DFT results

Compound	System	Method	Remark	Result
Sc(10-10)/ML MoS2 contact	-	r²SCAN+rVV10	the sheet didn't stay whole	work per unit area to rigidly separate the interface 3.316 J/m²; interfacial separation d_int 1.751 angstrom; work function Φ of the contact 3.695 eV; vacuum level with the sheet relative to that without it 1.295 eV
Ti(0001)/LiYF4(112) (scheelite type) interface	-	r²SCAN+rVV10	this method failed a lab check: a work of adhesion's change between two substrates	interfacial work of separation 1.17 J/m²; interfacial work of adhesion (bounded above by 2γ of the metal) 1.17 J/m²; Young's contact angle 121 °
film of TiAlN2(001) [rock salt (100)] on OsP2(101)	-	r²SCAN+rVV10 with HSE06 band edges	this method failed a lab check: a barrier's change between two metals on one substrate	barrier height ΦBn 0.89 eV; barrier height ΦBp 0.49 eV
interstitial chlorine at the interface of silicon grown on (001)-oriented Si0.75Ge0.25	1.66×10¹⁴ per cm²	HSE06	the alloy is an ordered stand-in	interfacial segregation energy relative to bulk Si0.75Ge0.25 -0.05 eV; segregation energy relative to bulk silicon -0.03 eV; E(solute in Si) − E(solute in Si0.75Ge0.25) -0.02 eV